r2SCAN run on (100)-oriented InPd2 surface [Pnma], 5.6 Å thick film (remark: doubtful) finished: near-Fermi-level density of states (DOS, window half-width ≈ 0.2 eV) = 0.531 states/eV per atom
OFR2 run on IrGaGe2 [Cmcm], (110) surface, 10.7 Å film finished: workfunction = 4.41 eV